Simulation summary

formula & symmetry & case & functional & remark & result \\
\hline
NbSSe & P-6m2 & - & DFT-PBE & - & DOS near EF (about ±0.2 eV) 0.891 states/eV per atom \\
rock-salt NbC & - & - & PBE+SOC & - & DOS near EF (about ±0.2 eV) 0.368 states/eV per atom; mean Fermi speed 7.934 10⁵ m/s \\
orthorhombic NbZrHfN3 & Imm2 & under biaxial strain of +1.6% in the (001) plane & rev-vdW-DF2 & - & DOS near EF (about ±0.2 eV) 0.329 states/eV per atom; E_strained − E_unstrained 8.785 meV per atom; average in-plane stress (σxx + σyy)/2 (tensile > 0) 7.618 GPa \\
CoCuGeSi & Pm & +1.6% uniaxial strain along [010] & DFT-PBE & - & DOS near EF (about ±0.2 eV) 0.350 states/eV per atom; E_strained − E_unstrained 0.825 meV per atom; uniaxial stress (tension positive) 0.969 GPa \\
Ga3SbN4 & Amm2 & on the lattice of Ga3AlN4 & revTPSS & - & DOS near EF (about ±0.2 eV) 0.253 states/eV per atom \\
rhombohedral CoRh & R-3m & - & DFT-PBEsol & - & DOS near EF (about ±0.2 eV) 1.501 states/eV per atom; mean Fermi speed 3.475 10⁵ m/s; spin polarisation in the vicinity of the Fermi level -29.65 %; maximum spin magnetic moment on a single atom 1.912 μ_B \\
cubic SnBaSO6 & F-43m & - & DFT-PBE & doubtful & DOS near EF (about ±0.2 eV) 0.346 states/eV per atom \\
hexagonal NbN & P63mc & - & DFT-PBE & - & DOS near EF (about ±0.2 eV) 0.292 states/eV per atom; mean Fermi speed 3.271 10⁵ m/s \\
tetragonal VTiC2 & P4/mmm & - & DFT-PBE & - & DOS near EF (about ±0.2 eV) 0.432 states/eV per atom; mean Fermi speed 4.252 10⁵ m/s \\
HfCd2 & Fd-3m & - & DFT (LDA) & - & DOS near EF (about ±0.2 eV) 1.260 states/eV per atom \\
trigonal SnC2 & P-3m1 & - & DFT-r2SCAN & - & DOS near EF (about ±0.2 eV) 0.158 states/eV per atom \\
La2CoNi & R3m & at 4 GPa & DFT-PBE & - & DOS near EF (about ±0.2 eV) 1.204 states/eV per atom \\
monoclinic Cu2K2Cl3Br3 & Cm & - & SCAN & - & DOS near EF (about ±0.2 eV) 0.558 states/eV per atom \\
tetragonal TeSe3 & P4/mmm & +0.8% strain applied along the [001] axis & DFT (LDA) & - & DOS near EF (about ±0.2 eV) 0.494 states/eV per atom; mean Fermi speed 12.65 10⁵ m/s; uniaxial stress (tension positive) 0.894 GPa \\
NaC12 & - & 2D sheet & rev-vdW-DF2 & doubtful & DOS near EF (about ±0.2 eV) 0.093 states/eV per atom \\
tetragonal GaCuO2 & P4mm & - & DFT (LDA) & - & DOS near EF (about ±0.2 eV) 0.333 states/eV per atom; mean Fermi speed 5.441 10⁵ m/s \\
Ni5AgSn2 & Amm2 & at 5 GPa & DFT-PBE & - & DOS near EF (about ±0.2 eV) 0.571 states/eV per atom \\
Ni3Sn2Bi2 & Cm & -3% biaxial strain in the (010) plane & DFT (LDA) & doubtful: the k-mesh, or the interpolation on it, may be too coarse & DOS near EF (about ±0.2 eV) 0.425 states/eV per atom \\
tetragonal NiFeMn & I4mm & uniaxial strain ∥ [001]: +2.25%, transverse dimensions constant & DFT-PBE & not the ground state & DOS near EF (about ±0.2 eV) 1.383 states/eV per atom; mean Fermi speed 2.231 10⁵ m/s; spin polarisation in the vicinity of the Fermi level 49.62 %; maximum spin magnetic moment on a single atom 2.318 μ_B; E_strained − E_unstrained 5.219 meV per atom; uniaxial stress (tension positive) 6.534 GPa \\
C15 Co2Zr & Fd-3m & spin-unpolarized & rSCAN & - & DOS near EF (about ±0.2 eV) 1.252 states/eV per atom \\
ReMoS2Se2 & - & 2D sheet, -0.75% in-plane biaxial strain & PBE+SOC & - & DOS near EF (about ±0.2 eV) 0.455 states/eV per atom \\
tetragonal VMgSrO4 & I4mm & - & DFT-r2SCAN & - & DOS near EF (about ±0.2 eV) 0.286 states/eV per atom; spin polarisation in the vicinity of the Fermi level 96.06 %; maximum spin magnetic moment on a single atom 0.767 μ_B \\
rhombohedral AlPtMo3Nb3 & R3 & uniaxial strain ∥ [0001]: +2%, transverse dimensions constant & DFT-r2SCAN & - & DOS near EF (about ±0.2 eV) 1.248 states/eV per atom \\
cubic Tl3Ca & Pm-3m & - & DFT-PBE & - & DOS near EF (about ±0.2 eV) 0.609 states/eV per atom; Drude plasma energy ħω_p averaged over directions 7.088 eV; ρ0λ averaged over transport directions 10.05 10⁻¹⁶ Ω m² \\